Within r2SCAN+U, the titanium vanadium oxide Ti₇V₁₇O₅₆ (P1̄, no. 2) (remark: the magnetic order is undecided) is found to have a net magnetization of 0.01 Bohr magnetons per atom. RbCrV2O7 (P2/c) was studied in r2SCAN+U (remark: the magnetic order is undecided), where its net magnetization equals 0.27 Bohr magnetons per atom. Al₃CoO₄F₄ (Pmm2, no. 25) was studied in r2SCAN+U+rVV10, where its net magnetization equals 0.00 Bohr magnetons per atom. Sb₃SeS₃ (P1̄, no. 2) was studied in r2SCAN+rVV10, where its net magnetization equals 0.00 Bohr magnetons per atom. Within r2SCAN, Ba2Mg3O5 (Immm) is found to have a net magnetization of 0.00 Bohr magnetons per atom. BaB2O4 (R3c) was studied in r2SCAN, where its net magnetization equals 0.00 Bohr magnetons per atom. Within PBEsol, Fe₇Ga₄Al₄ intermetallic (P4̄3m, no. 215) is found to have a net magnetization of 0.26 Bohr magnetons per atom. Within r2SCAN, the strontium zinc technetium oxide Sr₃ZnTcO₆ (R3̄c, no. 167) is found to have a net magnetization of 0.00 Bohr magnetons per atom. NbWCo₂ intermetallic (P4/nmm, no. 129) was studied in r2SCAN, where its net magnetization equals 0.06 Bohr magnetons per atom. GaNiSbS₄ (Pm, no. 6) was studied in r2SCAN+rVV10, where its net magnetization equals 0.00 Bohr magnetons per atom. the scandium indium selenide ScIn₃Se₆ (C2/m, no. 12) was studied in r2SCAN+rVV10, where its net magnetization equals 0.00 Bohr magnetons per atom. Within r2SCAN, the magnesium gallium oxide Mg₃Ga₂O₄ (P3̄m1, no. 164) is found to have a net magnetization of 0.00 Bohr magnetons per atom. Within r2SCAN, Be₂Cu₂GeO₅ (Cmc2₁, no. 36) is found to have a net magnetization of 0.00 Bohr magnetons per atom. Within r2SCAN+rVV10, the barium tungsten carbide BaWC₂ (P1, no. 1) (remark: the magnetic order is undecided) is found to have a net magnetization of 0.02 Bohr magnetons per atom. the gallium aluminum molybdenum telluride GaAl₂MoTe₆ (Pnma, no. 62) was studied in r2SCAN+rVV10, where its net magnetization equals 0.00 Bohr magnetons per atom. the zinc cobalt telluride Zn₃CoTe₄ (P4̄m2, no. 115) was studied in r2SCAN+rVV10, where its net magnetization equals 0.00 Bohr magnetons per atom. LiMoO3 (Cc) was studied in r2SCAN+U (remark: the magnetic order is undecided), where its net magnetization equals 0.00 Bohr magnetons per atom. Within r2SCAN, SrTiInSi2 (P21/m) is found to have a net magnetization of 0.00 Bohr magnetons per atom. Within HSE06, the nickel scandium rhodium oxide NiScRhO₅ (P2₁/c, no. 14) is found to have a net magnetization of 0.00 Bohr magnetons per atom. the yttrium chromium niobium oxide YCrNbO₇ (P1̄, no. 2) was studied in r2SCAN+rVV10, where its net magnetization equals 0.00 Bohr magnetons per atom. Within r2SCAN+rVV10, ScSiBi4 (P4/nmm) is found to have a net magnetization of 0.00 Bohr magnetons per atom. Within r2SCAN, HfSc₂Y₂La₂RaO₁₂ (P1, no. 1) is found to have a net magnetization of 0.00 Bohr magnetons per atom. Within r2SCAN, Zr₂GeN₄ (P2₁2₁2₁, no. 19) is found to have a net magnetization of 0.00 Bohr magnetons per atom. Co₃ZnGa₃ intermetallic (Ia3̄d, no. 230) was studied in r2SCAN, where its net magnetization equals 0.29 Bohr magnetons per atom.